transition-state theory on RPBE with PBEsol's prefactor run on single nickel adatom at the B-type step edge, with its triangular microfacet, on rhodium (111) (remark: the same calculation in r2SCAN+rVV10 missed its lab check on barriers) finished: rate per path of hopping on the terrace (25 °C) = 5.3e+09 s⁻¹, rate per path of hopping on the terrace (100 °C) = 1.8e+10 s⁻¹, rate per path of hopping on the terrace (250 °C) = 7.4e+10 s⁻¹
transition-state theory on r²SCAN+rVV10 with PBEsol's prefactor run on Ag monomer at a close-packed step on V(110) (remark: this method missed its lab check on barriers; the program warned about an electronic state; only a scale, as the barrier is under 3 kT) finished: rate per path of hopping on the terrace (400 °C) = 8.7e+10 s⁻¹
transition-state theory on r²SCAN+rVV10 with PBEsol's prefactor run on a single Ni adatom at an A step (with a square microfacet) of Pd(111) (remark: this method missed its lab check on barriers; the slab's magnetism may be an artefact; only a scale, as the barrier is under 3 kT) finished: rate per path of hopping on the terrace (400 °C) = 1.8e+11 s⁻¹
transition-state theory on r²SCAN+rVV10 with PBEsol's prefactor run on single bismuth adatom at the B-type step edge, with its triangular microfacet, on platinum (111) (remark: this method missed its lab check on barriers; the slab's magnetism may be an artefact) finished: rate per path of hopping on the terrace (25 °C) = 3.9e+07 s⁻¹, rate per path of hopping on the terrace (100 °C) = 3.3e+08 s⁻¹, rate per path of hopping on the terrace (250 °C) = 3.8e+09 s⁻¹, rate per path of hopping on the terrace (400 °C) = 1.5e+10 s⁻¹
transition-state theory on PBEsol with r²SCAN+rVV10's prefactor run on single silver adatom at the B-type step edge, with its triangular microfacet, on magnesium (0001) (remark: the same calculation in r2SCAN+rVV10 missed its lab check on barriers; the adatom is metastable, as it's lower once it enters or rearranges the surface; only a scale, as the barrier is under 3 kT) finished: rate per path of hopping on the terrace (25 °C) = 5e+11 s⁻¹, rate per path of hopping on the terrace (100 °C) = 6.1e+11 s⁻¹, rate per path of hopping on the terrace (250 °C) = 7.6e+11 s⁻¹, rate per path of hopping on the terrace (400 °C) = 8.6e+11 s⁻¹
transition-state theory on r²SCAN+rVV10 run on a single Ir adatom at an A step (with a square microfacet) of Ag(111) (remark: this method missed its lab check on barriers; the adatom is metastable, as it's lower once it enters or rearranges the surface; only a scale, as the barrier is under 3 kT) finished: rate per path of hopping on the terrace (100 °C) = 8.6e+10 s⁻¹, rate per path of hopping on the terrace (250 °C) = 1.9e+11 s⁻¹, rate per path of hopping on the terrace (400 °C) = 3e+11 s⁻¹
transition-state theory on RPBE with PBEsol's prefactor run on single niobium adatom at the B-type step edge, with its triangular microfacet, on ruthenium (0001) (remark: the same calculation in r2SCAN+rVV10 missed its lab check on barriers) finished: rate per path of hopping on the terrace (25 °C) = 40000 s⁻¹, rate per path of hopping on the terrace (100 °C) = 1.5e+06 s⁻¹, rate per path of hopping on the terrace (250 °C) = 9.8e+07 s⁻¹, rate per path of hopping on the terrace (400 °C) = 9.7e+08 s⁻¹
transition-state theory on r²SCAN+rVV10 run on single tin adatom at the B-type step edge, with its triangular microfacet, on gold (111) (remark: this method missed its lab check on barriers; only a scale, as the barrier is under 3 kT) finished: rate per path of hopping on the terrace (100 °C) = 1.2e+11 s⁻¹, rate per path of hopping on the terrace (250 °C) = 2.6e+11 s⁻¹, rate per path of hopping on the terrace (400 °C) = 4e+11 s⁻¹